ordered Hf0.25Ti0.75O2 (Cm, monoclinic) by LAK -> calculated largest energy gap near the Fermi level 2.872 eV, calculated ε(lowest unoccupied) − ε(highest occupied) 2.872 eV